NaCaTiTaO₆ [P2₁], wavelength: 365 by HSE06 with independent particles → absorption coefficient at 365 nm on HSE06's bands 0 per μm, electronic permittivity by independent particles on HSE06's bands 4.27, Abbe number on HSE06's bands 25.1